{"compound": "cubic Sc2O3", "space_group": "Ia-3", "system": "interstitial H", "method": "DFT-r2SCAN", "H–O nearest-neighbour bond length for charge +1 [angstrom]": 1.01}
{"compound": "Aurivillius-phase SrBi2Ta2O9", "space_group": "Cmc21", "system": "interstitial H", "method": "DFT-r2SCAN", "H–O nearest-neighbour bond length for charge +1 [angstrom]": 0.97, "H–Ta nearest-neighbour bond length for charge -1 [angstrom]": 1.86}
{"compound": "rhombohedral YOF", "space_group": "R-3m", "system": "H replacing F", "method": "DFT-r2SCAN", "H–O nearest-neighbour bond length for charge +2 [angstrom]": 0.97, "off-centre displacement of the H atom at charge +2 [angstrom]": 1.99, "H–Y nearest-neighbour bond length for charge -1 [angstrom]": 2.33, "off-centre displacement of the H atom at charge -1 [angstrom]": 0.04, "H–Y nearest-neighbour bond length for charge -2 [angstrom]": 2.31, "off-centre displacement of the H atom at charge -2 [angstrom]": 0.03}
{"compound": "wurtzite BeO", "system": "H interstitial", "method": "DD-RSH-CAM", "H–O nearest-neighbour bond length for charge +1 [angstrom]": 0.94, "H–Be nearest-neighbour bond length for charge -1 [angstrom]": 1.43}
{"compound": "zircon-type ZrSiO4", "system": "H interstitial", "method": "DFT-HSE06", "H–O nearest-neighbour bond length for charge +1 [angstrom]": 1.01, "H–Si nearest-neighbour bond length for charge -1 [angstrom]": 1.62}
{"compound": "rutile TiO2", "system": "H interstitial", "method": "DD-RSH-CAM", "H–O nearest-neighbour bond length for charge +1 [angstrom]": 0.97, "H–O nearest-neighbour bond length for charge 0 [angstrom]": 0.96}
{"compound": "MgO", "space_group": "Fm-3m", "system": "interstitial H", "method": "DFT-r2SCAN", "H–O nearest-neighbour bond length for charge +1 [angstrom]": 0.96, "H–Mg nearest-neighbour bond length for charge -1 [angstrom]": 1.74}
{"compound": "zircon-type HfSiO4", "system": "H interstitial", "method": "DFT-HSE06", "H–O nearest-neighbour bond length for charge +1 [angstrom]": 1.00, "H–Si nearest-neighbour bond length for charge -1 [angstrom]": 1.60}
{"compound": "hexagonal GeO2", "system": "H interstitial", "method": "DD-RSH-CAM", "H–O nearest-neighbour bond length for charge +1 [angstrom]": 0.97, "H–Ge nearest-neighbour bond length for charge -1 [angstrom]": 1.53}
{"compound": "alpha-TeO2", "space_group": "P41212", "system": "H interstitial", "method": "DFT-r2SCAN", "H–O nearest-neighbour bond length for charge +1 [angstrom]": 0.97, "H–O nearest-neighbour bond length for charge -1 [angstrom]": 1.01}
{"compound": "monoclinic Ga2O3", "system": "H interstitial", "method": "DD-RSH-CAM", "H–O nearest-neighbour bond length for charge +1 [angstrom]": 1.07, "H–Ga nearest-neighbour bond length for charge -1 [angstrom]": 1.69}
{"compound": "rhombohedral BaTiO3", "system": "H interstitial", "method": "DFT-HSE06", "H–O nearest-neighbour bond length for charge +1 [angstrom]": 0.96, "H–O nearest-neighbour bond length for charge 0 [angstrom]": 0.96}
{"compound": "ferroelectric LiTaO3", "space_group": "R3c", "system": "interstitial H", "method": "DFT-HSE06", "H–O nearest-neighbour bond length for charge +1 [angstrom]": 0.98, "H–Ta nearest-neighbour bond length for charge -1 [angstrom]": 1.71}
{"compound": "C-type La2O3", "system": "H interstitial", "method": "DD-RSH-CAM", "remark": "this charge state isn't settled", "H–O nearest-neighbour bond length for charge +1 [angstrom]": 0.96, "H–La nearest-neighbour bond length for charge -1 [angstrom]": 2.44}
{"compound": "o-HfO2", "space_group": "Pca21", "system": "H interstitial", "method": "DFT-HSE06", "H–O nearest-neighbour bond length for charge +1 [angstrom]": 0.97, "H–Hf nearest-neighbour bond length for charge -1 [angstrom]": 1.95}